DFT results

Q: What does DFT-r2SCAN give for Sc3As (space group Pnma)?
A: The total magnetic moment per atom is 0.0 Bohr magnetons per atom.